Relaxed structures from a DFT study of interstitial O near the interface of orthorhombic Hf0.5Zr0.5O2(100) on amorphous SiO2

They can include metastable forms and reference structures, such as a clean host or a free molecule. Learned potentials proposed many of the starting structures, and made any amorphous part.

A periodic cell (Hf25O175Si37Zr25, charge +1, net moment 1 μB), relaxed in r2SCAN:
262
Lattice="11.3069 0 0 0.0483 11.343 0 0 0 25.8547" pbc="T T T"
O 9.683 8.002 0
O 11.178 10.268 0.035
O 2.827 5.995 0.058
O 6.736 1.085 0.16
O 4.718 7.776 0.229
O 9.305 1.9 0.287
O 0.338 6.773 0.286
O 7.165 8.819 0.272
O 2.443 10.858 0.334
O 4.862 4.175 0.416
Zr 2.427 1.855 0.973
Zr 9.097 4.135 0.951
Hf 1.058 4.962 0.963
Zr 11.318 8.596 1.185
Zr 4.613 5.928 1.257
Zr 6.865 10.73 1.279
Hf 10.477 0.62 1.433
Hf 5.901 2.818 1.356
Hf 8.223 7.42 1.394
Hf 3.645 9.534 1.356
O 1.952 8.441 1.748
O 8.813 10.74 1.716
O 4.264 1.595 1.793
O 10.908 3.697 1.838
O 6.554 6.246 1.833
O 7.689 3.344 2.427
O 0.96 1.093 2.469
O 2.022 3.429 2.451
O 5.373 10.134 2.48
O 3.196 5.61 2.61
O 8.872 5.641 2.58
O 9.924 7.942 2.551
O 6.509 1.059 2.74
O 4.186 7.957 2.739
O 11.058 10.244 2.678
O 0.699 6.166 2.907
O 5.294 4.027 3.022
O 7.506 8.684 2.979
O 3.044 10.732 3.018
O 9.799 1.623 3.105
Zr 0.266 2.871 3.638
Zr 2.425 7.336 3.634
Zr 4.679 0.581 3.691
Zr 7.056 5.134 3.655
Zr 9.287 9.71 3.728
Hf 7.974 1.842 4.025
Hf 3.437 4.106 4.011
Hf 10.303 6.325 4.017
Hf 5.695 8.601 4.025
Hf 1.253 10.915 4.003
O 3.5 2.016 4.453
O 10.338 4.263 4.503
O 5.846 6.548 4.488
O 1.262 8.815 4.455
O 8.098 11.119 4.518
O 0.514 1.306 5.04
O 7.304 3.582 5.062
O 2.772 5.837 5.101
O 9.584 8.113 5.059
O 5.075 10.365 5.059
O 1.691 3.579 5.236
O 8.486 5.847 5.228
O 6.175 1.321 5.318
O 3.965 8.1 5.298
O 10.746 10.401 5.263
O 4.684 4.268 5.718
O 0.214 6.547 5.696
O 6.985 8.836 5.696
O 2.494 11.102 5.704
O 9.177 2.034 5.752
Zr 2.322 1.83 6.309
Zr 9.115 4.103 6.315
Zr 4.586 6.365 6.313
Zr 0.089 8.648 6.283
Zr 6.87 10.919 6.314
Hf 10.377 0.652 6.627
Hf 8.139 7.439 6.616
Hf 3.666 9.703 6.635
Hf 5.862 2.91 6.678
Hf 1.373 5.156 6.67
O 6.443 6.247 7.127
O 1.94 8.583 7.123
O 4.154 1.752 7.189
O 10.968 3.994 7.153
O 8.696 10.85 7.169
O 0.845 1.144 7.602
O 9.916 7.966 7.646
O 7.635 3.452 7.723
O 3.152 5.68 7.702
O 5.425 10.254 7.683
O 11.04 10.236 7.827
O 8.793 5.708 7.863
O 4.3 7.991 7.874
O 6.541 1.178 7.975
O 2.012 3.413 7.951
O 0.759 6.281 8.345
O 7.528 8.576 8.323
O 9.781 1.776 8.398
O 5.246 3.982 8.424
O 3.078 10.839 8.382
Zr 6.958 5.239 8.94
Zr 2.521 7.461 8.904
Zr 9.22 9.75 8.907
Zr 4.767 0.658 8.991
Zr 0.192 2.91 8.962
Hf 10.227 6.447 9.203
Hf 1.225 10.844 9.152
Hf 5.708 8.736 9.311
Hf 7.957 1.936 9.357
Hf 3.441 4.07 9.385
O 1.192 8.78 9.641
O 5.75 6.645 9.747
O 10.328 4.388 9.808
O 3.559 2.003 10.011
O 8.293 11.29 9.964
O 0.633 1.244 10.111
O 2.744 5.853 10.283
O 9.601 8.168 10.257
O 5.158 10.489 10.292
O 7.325 3.709 10.413
O 8.408 5.993 10.436
O 10.721 10.4 10.37
O 3.884 8.236 10.506
O 1.619 3.573 10.646
O 6.213 1.468 10.651
O 7.052 8.969 10.915
O 11.322 6.559 11.041
O 9.234 2.229 11.086
O 4.714 4.352 11.061
O 2.232 10.873 11.093
Zr 2.184 1.577 11.524
Zr 9.075 4.287 11.491
Zr 4.473 6.468 11.475
Zr 0.142 8.687 11.463
Hf 10.03 0.442 11.675
Zr 6.763 10.951 11.739
Hf 1.262 5.296 11.887
Hf 8.236 7.58 11.879
Hf 5.937 3.041 12.106
O 1.845 8.275 12.284
Hf 3.34 9.603 12.349
O 6.363 6.489 12.355
O 10.881 4.02 12.539
O 0.287 1.502 12.621
O 8.489 11.203 12.609
O 3.053 5.848 12.866
O 9.893 8.187 12.914
O 3.448 0.909 12.969
O 8.729 5.81 13.028
O 10.983 10.337 12.957
O 4.555 7.944 13.094
O 5.194 10.41 13.142
O 6.081 1.284 13.156
O 7.616 3.654 13.186
O 1.9 3.294 13.285
Si 0.289 2.888 13.434
O 4.511 3.351 13.54
O 7.272 8.548 13.46
Si 6.043 7.558 13.605
Si 4.794 0.525 13.814
O 0.838 5.869 13.807
Si 10.355 9.29 14.044
Si 7.891 4.977 14.154
O 2.684 9.902 14.206
Si 3.177 3.503 14.397
Si 2.319 6.134 14.358
O 6.324 5.307 14.642
O 0.324 8.708 14.83
O 11.031 2.665 14.879
O 6.225 6.724 15.048
O 2.937 4.886 15.19
O 2.583 7.461 15.209
Si 1.888 8.931 15.206
O 9.23 9.629 15.152
O 4.752 0.677 15.437
O 2.848 2.345 15.485
O 8.795 4.978 15.479
O 0.364 0.261 16.01
Si 11.059 1.735 16.204
Si 4.086 1.835 16.392
O 9.539 7.366 16.443
O 5.043 3.153 16.536
O 9.505 1.558 16.607
Si 9.227 8.951 16.642
Si 9.456 5.782 16.732
O 1.8 9.523 16.728
O 10.852 5.029 17.065
Si 0.566 10.465 17.183
O 0.553 2.601 17.306
O 7.497 3.086 17.304
O 7.797 9.164 17.422
O 10.466 9.664 17.43
Si 6.036 3.602 17.732
O 3.66 1.415 17.903
Si 8.695 2.18 17.857
Si 11.111 3.797 18.1
O 6.1 5.179 18.119
O 8.647 5.582 18.1
O 0.903 11.256 18.554
O 8.065 0.964 18.699
O 9.746 3.109 18.686
Si 7.079 8.929 18.885
O 5.559 2.788 19.049
Si 7.339 5.825 18.981
O 5.462 9.085 19.168
O 0.742 4.298 19.287
O 7.31 7.394 19.287
Si 4.26 1.879 19.357
O 1.308 6.907 19.679
O 7.787 9.966 19.905
Si 8.441 0.071 19.985
Si 0.311 10.928 20.022
O 10.065 11.249 20.086
O 4.73 0.567 20.151
O 0.531 9.356 20.245
Si 1.143 5.428 20.329
O 3.305 2.684 20.412
O 7.461 5.067 20.399
O 3.089 8.749 20.43
Si 1.574 8.208 20.617
Si 4.7 8.824 20.594
O 2.556 5.088 21.014
O 0.972 0.475 21.153
O 5.053 4.443 21.217
O 7.974 0.883 21.28
O 5.21 7.469 21.331
Si 3.561 3.924 21.457
O 0.035 5.524 21.522
Si 4.695 0.181 21.725
Si 6.577 4.643 21.676
O 5.079 9.955 21.697
O 7.187 3.272 22.249
O 1.181 7.795 22.153
O 3.261 0.418 22.377
Si 7.23 1.678 22.432
Si 1.692 0.664 22.566
O 5.743 1.064 22.582
O 6.537 5.807 22.819
Si 0.398 6.489 22.767
Si 5.461 7.018 22.861
O 3.422 3.643 23.059
O 1.404 2.137 23.179
O 4.058 6.557 23.536
O 1.54 5.828 23.714
O 10.4 6.745 23.671
O 1.227 10.919 23.672
O 8.097 1.436 23.785
O 6.028 8.232 23.792
Si 2.526 2.842 24.151
Si 2.729 6.65 24.439
O 2.31 8.225 24.793
O 3.322 1.725 24.994
Si 7.929 1.927 25.284
Si 10.179 6.448 25.265
Si 5.758 8.726 25.292
Si 1.127 11.096 25.258
O 1.885 3.573 25.519
O 10.668 4.792 25.53
O 7.424 3.426 25.648
O 5.163 10.181 25.719
O 0.604 1.223 25.797
O 8.63 5.914 25.815

A periodic cell (Hf25O175Si37Zr25, charge +1, net moment 1 μB), relaxed in r2SCAN:
262
Lattice="11.3069 0 0 0.0483 11.343 0 0 0 25.8547" pbc="T T T"
O 9.692 7.995 -0.002
O 11.19 10.278 0.027
O 2.876 6.01 0.15
O 6.741 1.076 0.154
O 4.952 7.654 0.213
O 7.271 8.839 0.243
O 9.314 1.901 0.303
O 0.349 6.782 0.304
O 4.87 4.108 0.408
O 2.451 10.919 0.361
Zr 2.434 1.844 0.942
Zr 9.124 4.129 0.947
Hf 1.098 4.977 0.932
Hf 3.565 9.296 1.031
Zr 11.305 8.609 1.173
Zr 4.652 5.845 1.276
Zr 6.843 10.696 1.253
Hf 10.478 0.614 1.428
Hf 5.922 2.78 1.361
Hf 8.24 7.402 1.389
O 8.809 10.739 1.733
O 4.265 1.588 1.767
O 10.932 3.695 1.826
O 6.604 6.192 1.849
O 1.875 8.445 1.869
O 7.705 3.325 2.435
O 2.045 3.415 2.445
O 5.337 10.087 2.391
O 0.952 1.092 2.452
O 9.927 7.93 2.549
O 8.911 5.615 2.579
O 4.178 7.921 2.644
O 6.501 1.024 2.74
O 3.232 5.588 2.663
O 11.055 10.236 2.678
O 0.721 6.131 2.928
O 5.306 4.017 3.016
O 7.5 8.672 2.963
O 3.028 10.725 3.02
O 9.805 1.62 3.109
Zr 4.613 0.509 3.604
Zr 0.281 2.857 3.607
Zr 7.073 5.12 3.643
Zr 2.44 7.332 3.6
Zr 9.283 9.702 3.706
Hf 5.664 8.594 3.946
Hf 7.966 1.821 4.01
Hf 3.447 4.079 4.014
Hf 10.325 6.308 4.001
Hf 1.275 10.887 3.965
O 3.511 1.987 4.452
O 10.352 4.248 4.509
O 5.831 6.534 4.466
O 1.265 8.796 4.492
O 8.11 11.107 4.522
O 0.53 1.284 5.023
O 9.595 8.097 5.048
O 5.086 10.342 5.024
O 7.315 3.565 5.065
O 2.771 5.819 5.127
O 1.702 3.557 5.245
O 8.484 5.839 5.209
O 6.199 1.307 5.336
O 3.958 8.09 5.256
O 10.732 10.386 5.261
O 4.701 4.257 5.73
O 0.202 6.522 5.72
O 6.982 8.817 5.667
O 2.494 11.081 5.712
O 9.188 2.024 5.754
Zr 2.333 1.798 6.277
Zr 9.135 4.093 6.281
Zr 4.585 6.354 6.271
Zr 0.108 8.636 6.255
Zr 6.874 10.895 6.275
Hf 10.396 0.637 6.583
Hf 8.153 7.439 6.569
Hf 3.674 9.681 6.603
Hf 5.882 2.885 6.658
Hf 1.389 5.141 6.655
O 6.448 6.245 7.105
O 1.955 8.559 7.134
O 4.161 1.749 7.186
O 10.981 3.975 7.158
O 8.701 10.844 7.171
O 0.849 1.138 7.589
O 9.916 7.973 7.635
O 7.644 3.449 7.722
O 3.172 5.658 7.713
O 5.428 10.235 7.661
O 8.817 5.703 7.822
O 11.066 10.225 7.815
O 4.302 7.985 7.872
O 6.553 1.161 7.979
O 2.016 3.406 7.981
O 0.787 6.281 8.348
O 7.535 8.556 8.331
O 9.796 1.764 8.404
O 3.088 10.828 8.369
O 5.26 3.958 8.468
Zr 0.191 2.895 8.945
Zr 6.963 5.264 8.877
Zr 2.533 7.434 8.889
Zr 9.248 9.753 8.872
Zr 4.758 0.646 8.952
Hf 1.238 10.836 9.129
Hf 10.24 6.457 9.157
Hf 7.976 1.936 9.312
Hf 5.72 8.715 9.286
Hf 3.439 4.043 9.366
O 5.691 6.6 9.713
O 1.243 8.783 9.657
O 10.357 4.395 9.8
O 3.548 1.974 9.989
O 8.351 11.303 9.984
O 0.651 1.224 10.092
O 9.64 8.182 10.231
O 2.763 5.827 10.308
O 5.165 10.477 10.262
O 7.333 3.733 10.397
O 8.425 6.017 10.37
O 10.747 10.399 10.356
O 6.254 1.463 10.63
O 3.925 8.211 10.575
O 1.633 3.556 10.72
O 7.056 9.002 10.925
O 11.331 6.575 11.017
O 9.197 2.261 11.11
O 2.297 10.857 11.132
O 4.659 4.247 11.169
Zr 2.173 1.569 11.511
Zr 9.1 4.347 11.464
Zr 4.467 6.425 11.507
Zr 0.165 8.703 11.457
Hf 9.978 0.44 11.635
Zr 6.75 10.969 11.699
Hf 8.278 7.607 11.81
Hf 1.235 5.308 11.889
Hf 6.099 3.1 11.973
O 6.422 6.411 12.168
O 1.867 8.243 12.298
Hf 3.383 9.531 12.301
O 10.856 4.048 12.531
O 0.251 1.523 12.581
O 8.447 11.221 12.621
O 3.003 5.808 12.938
O 9.902 8.257 12.877
O 10.969 10.399 12.938
O 3.419 1.128 13.023
O 8.862 5.899 12.96
O 5.155 10.517 13.094
O 6.022 1.451 13.17
O 7.615 3.859 13.186
O 4.662 7.78 13.215
Si 0.154 2.87 13.433
O 1.748 3.33 13.493
O 7.313 8.393 13.482
Si 6.174 7.3 13.577
O 5.067 4.331 13.675
Si 4.758 0.627 13.793
O 0.746 5.977 13.774
O 4.261 3.319 13.963
Si 10.335 9.353 14.023
Si 7.941 5.212 14.122
O 2.712 9.947 14.145
Si 2.207 6.229 14.364
O 6.647 6.115 14.63
O 10.812 2.637 14.844
Si 2.759 3.56 14.761
O 0.317 8.794 14.807
O 9.202 9.656 15.135
O 2.55 7.546 15.194
Si 1.883 9.03 15.169
O 4.686 0.755 15.425
O 2.655 5.006 15.382
O 8.81 4.985 15.453
O 2.669 2.321 15.746
O 0.265 0.306 15.963
Si 10.906 1.749 16.199
O 9.507 7.392 16.423
Si 4.037 1.813 16.486
O 4.914 3.194 16.607
Si 9.203 8.979 16.629
O 9.381 1.521 16.652
Si 9.417 5.811 16.724
O 1.799 9.642 16.681
O 10.812 5.085 17.113
Si 0.527 10.531 17.147
O 0.412 2.65 17.267
O 7.399 3.091 17.29
O 7.777 9.168 17.426
O 10.453 9.689 17.402
Si 5.962 3.622 17.778
Si 8.588 2.193 17.887
O 3.707 1.314 17.983
Si 11.016 3.829 18.132
O 8.558 5.59 18.053
O 6.027 5.199 18.156
O 0.809 0.027 18.491
O 9.639 3.144 18.688
O 7.967 1 18.763
Si 7.067 8.929 18.902
Si 7.296 5.828 18.998
O 5.54 2.784 19.087
O 5.454 9.077 19.194
O 7.304 7.394 19.307
Si 4.285 1.831 19.432
O 0.628 4.284 19.353
O 1.239 6.885 19.672
O 7.798 9.956 19.909
Si 8.424 0.071 20.003
O 0.548 9.383 20.038
Si 0.304 10.964 19.96
O 10.056 11.286 20.035
O 4.821 0.555 20.227
O 3.289 2.631 20.441
O 7.448 5.043 20.395
Si 1.131 5.419 20.363
O 3.07 8.7 20.392
Si 1.525 8.228 20.546
Si 4.674 8.777 20.612
O 2.604 5.084 20.902
O 0.98 0.435 21.134
O 5.052 4.39 21.202
O 7.988 0.821 21.337
O 5.193 7.421 21.337
Si 3.55 3.914 21.44
Si 6.567 4.6 21.678
O 0.163 5.515 21.662
O 5.031 9.898 21.734
Si 4.712 0.134 21.793
O 1.047 7.944 22.073
O 7.172 3.218 22.23
O 3.261 0.422 22.374
Si 7.237 1.633 22.471
Si 1.688 0.654 22.554
O 5.77 0.983 22.671
O 6.514 5.751 22.822
Si 0.445 6.624 22.817
Si 5.478 7.001 22.881
O 3.366 3.695 23.04
O 1.394 2.136 23.141
O 4.102 6.664 23.648
O 10.398 6.778 23.677
O 6.191 8.198 23.735
O 1.224 10.923 23.666
O 8.138 1.437 23.803
O 1.616 6.214 23.84
Si 2.502 2.853 24.125
Si 2.831 6.94 24.647
O 3.307 1.734 24.953
O 2.668 8.472 25.145
Si 5.894 8.673 25.233
Si 7.941 1.922 25.299
Si 10.195 6.449 25.262
Si 1.142 11.106 25.251
O 1.871 3.585 25.484
O 10.691 4.799 25.516
O 5.221 10.103 25.609
O 7.439 3.421 25.656
O 0.598 1.231 25.78
O 8.647 5.904 25.812

A periodic cell (Hf25O175Si37Zr25, charge +1, net moment 1 μB), relaxed in r2SCAN:
262
Lattice="11.3069 0 0 0.0483 11.343 0 0 0 25.8547" pbc="T T T"
O 11.184 10.273 0.028
O 2.868 6.007 0.147
O 6.732 1.069 0.16
O 4.942 7.655 0.219
O 9.307 1.889 0.303
O 0.343 6.772 0.301
O 7.264 8.834 0.252
O 4.862 4.102 0.414
O 2.444 10.918 0.363
Zr 2.43 1.837 0.942
Zr 9.119 4.119 0.947
Hf 1.092 4.968 0.933
Hf 3.556 9.298 1.044
Zr 11.3 8.601 1.17
Zr 4.643 5.843 1.275
Zr 6.839 10.691 1.261
Hf 10.473 0.605 1.431
Hf 5.914 2.772 1.364
Hf 8.235 7.391 1.39
O 8.805 10.729 1.737
O 4.259 1.578 1.77
O 10.926 3.684 1.828
O 6.596 6.183 1.85
O 1.867 8.436 1.874
O 7.699 3.314 2.436
O 2.039 3.406 2.447
O 5.333 10.076 2.398
O 0.948 1.083 2.456
O 9.924 7.919 2.547
O 8.904 5.604 2.58
O 4.17 7.911 2.65
O 6.496 1.015 2.742
O 3.227 5.577 2.663
O 11.05 10.225 2.679
O 0.715 6.118 2.93
O 5.301 4.002 3.024
O 7.497 8.657 2.968
O 3.022 10.71 3.018
O 9.801 1.61 3.113
Zr 4.609 0.498 3.607
Zr 0.277 2.846 3.61
Zr 7.066 5.108 3.644
Zr 2.433 7.32 3.603
Zr 9.279 9.689 3.707
Hf 5.659 8.58 3.949
Hf 7.961 1.81 4.012
Hf 3.441 4.068 4.016
Hf 10.318 6.296 4.002
Hf 1.27 10.876 3.967
O 3.501 1.974 4.451
O 10.345 4.235 4.513
O 5.824 6.519 4.47
O 1.261 8.785 4.498
O 8.103 11.094 4.519
O 0.525 1.273 5.028
O 9.589 8.084 5.05
O 5.079 10.328 5.024
O 7.31 3.552 5.067
O 2.764 5.806 5.13
O 1.695 3.546 5.25
O 8.477 5.826 5.212
O 6.191 1.294 5.33
O 3.953 8.075 5.261
O 10.729 10.374 5.263
O 4.691 4.242 5.737
O 0.195 6.509 5.722
O 6.976 8.802 5.67
O 2.487 11.069 5.714
O 9.182 2.008 5.761
Zr 2.33 1.787 6.278
Zr 9.129 4.079 6.285
Zr 4.575 6.339 6.277
Zr 0.102 8.622 6.259
Zr 6.867 10.881 6.274
Hf 10.395 0.623 6.587
Hf 8.143 7.423 6.572
Hf 3.665 9.665 6.604
Hf 5.876 2.868 6.656
Hf 1.382 5.131 6.662
O 6.437 6.231 7.112
O 1.946 8.538 7.141
O 4.159 1.728 7.178
O 10.975 3.962 7.167
O 8.701 10.823 7.163
O 0.847 1.131 7.599
O 9.908 7.958 7.637
O 7.637 3.43 7.721
O 3.163 5.647 7.72
O 5.419 10.215 7.651
O 8.803 5.686 7.826
O 11.071 10.215 7.82
O 4.288 7.97 7.879
O 6.551 1.141 7.964
O 2.017 3.399 7.985
O 7.525 8.537 8.338
O 9.796 1.742 8.42
O 0.773 6.271 8.356
O 3.081 10.81 8.371
O 5.254 3.935 8.48
Zr 4.757 0.617 8.942
Zr 6.949 5.243 8.886
Zr 2.521 7.424 8.9
Zr 9.242 9.738 8.869
Zr 0.195 2.884 8.956
Hf 1.236 10.838 9.139
Hf 10.219 6.439 9.16
Hf 7.972 1.911 9.3
Hf 5.711 8.677 9.291
Hf 3.437 4.03 9.372
O 5.654 6.554 9.719
O 1.257 8.795 9.681
O 10.338 4.371 9.813
O 3.545 1.969 9.957
O 8.316 11.272 9.958
O 0.653 1.217 10.115
O 9.613 8.17 10.237
O 5.18 10.443 10.242
O 2.75 5.805 10.319
O 7.318 3.702 10.389
O 8.409 5.995 10.384
O 10.742 10.391 10.353
O 6.227 1.423 10.596
O 3.905 8.18 10.59
O 1.628 3.543 10.709
O 7.019 8.94 10.948
O 11.319 6.576 10.995
O 9.158 2.225 11.141
O 2.364 10.9 11.167
O 4.639 4.208 11.257
Zr 2.22 1.592 11.519
Zr 9.067 4.32 11.478
Zr 4.438 6.388 11.533
Zr 0.133 8.69 11.46
Hf 10.015 0.43 11.642
Zr 6.766 10.928 11.681
Hf 8.259 7.582 11.838
Hf 6.086 2.993 11.948
Hf 1.202 5.306 11.878
O 6.392 6.407 12.165
O 1.823 8.267 12.322
Hf 3.378 9.498 12.31
O 10.85 4.026 12.512
O 0.302 1.513 12.602
O 8.499 11.084 12.567
O 9.882 8.257 12.893
O 10.989 10.39 12.936
O 3.624 1.361 12.968
O 2.899 5.878 12.967
O 8.819 5.864 12.98
O 6.217 1.278 13.131
O 5.103 10.507 13.075
O 7.554 3.836 13.175
O 4.633 7.767 13.225
Si 0.186 2.876 13.424
O 1.774 3.381 13.482
O 7.296 8.34 13.531
Si 6.136 7.267 13.588
O 0.609 6.064 13.71
Si 4.849 0.64 13.778
O 5.091 3.185 13.964
Si 10.309 9.372 14.022
O 4.231 4.171 14.093
Si 7.871 5.176 14.127
O 2.679 10.013 14.134
Si 2.041 6.311 14.363
O 6.536 6.032 14.609
O 10.829 2.666 14.83
Si 2.72 3.709 14.794
O 0.283 8.846 14.841
O 9.171 9.678 15.131
O 2.492 7.607 15.173
Si 1.854 9.102 15.168
O 4.741 0.761 15.41
O 2.33 5.091 15.449
O 8.737 4.992 15.47
O 2.772 2.399 15.675
O 0.263 0.332 15.951
Si 10.925 1.783 16.187
Si 4.102 1.852 16.449
O 9.479 7.402 16.411
O 9.401 1.567 16.643
O 4.977 3.224 16.623
Si 9.182 8.992 16.621
Si 9.389 5.82 16.72
O 1.789 9.693 16.691
O 10.791 5.095 17.079
Si 0.501 10.562 17.147
O 0.454 2.687 17.235
O 7.44 3.124 17.341
O 7.761 9.176 17.429
O 10.43 9.711 17.394
Si 5.998 3.638 17.818
O 3.722 1.356 17.94
Si 8.632 2.213 17.905
Si 11.049 3.857 18.108
O 8.573 5.611 18.079
O 6.043 5.212 18.203
O 0.749 0.076 18.489
O 9.698 3.15 18.7
O 8.022 1 18.756
Si 7.062 8.939 18.907
Si 7.316 5.847 19.032
O 5.562 2.773 19.106
O 5.447 9.07 19.193
O 0.674 4.324 19.313
O 7.321 7.414 19.334
Si 4.281 1.839 19.41
O 1.272 6.906 19.671
O 7.776 9.976 19.913
Si 8.426 0.077 20.016
O 0.581 9.402 20.007
Si 0.3 10.977 19.967
O 10.05 11.254 20.109
O 4.775 0.541 20.2
O 3.296 2.647 20.427
O 7.472 5.063 20.43
Si 1.159 5.439 20.353
O 3.08 8.723 20.43
Si 1.536 8.247 20.551
Si 4.685 8.788 20.623
O 2.624 5.098 20.908
O 0.992 0.447 21.13
O 5.071 4.388 21.212
O 7.967 0.854 21.325
O 5.2 7.43 21.347
Si 3.564 3.919 21.439
O 0.175 5.526 21.641
Si 6.579 4.615 21.703
O 5.064 9.915 21.733
Si 4.704 0.144 21.775
O 1.019 7.964 22.067
O 7.193 3.243 22.266
O 3.259 0.408 22.381
Si 7.227 1.653 22.473
Si 1.688 0.655 22.557
O 5.747 1.027 22.639
O 6.51 5.763 22.846
Si 0.437 6.631 22.806
Si 5.474 7.012 22.892
O 3.372 3.692 23.038
O 1.398 2.136 23.144
O 4.095 6.676 23.653
O 10.39 6.761 23.671
O 6.184 8.211 23.744
O 1.214 10.924 23.665
O 8.117 1.416 23.807
O 1.611 6.228 23.828
Si 2.508 2.853 24.125
Si 2.821 6.946 24.649
O 3.31 1.733 24.956
O 2.655 8.475 25.154
Si 5.885 8.676 25.243
Si 7.932 1.911 25.301
Si 10.189 6.438 25.259
Si 1.136 11.102 25.252
O 1.871 3.583 25.484
O 10.686 4.788 25.517
O 5.214 10.104 25.623
O 7.433 3.411 25.657
O 0.592 1.228 25.782
O 8.642 5.894 25.813
O 9.685 7.984 25.849
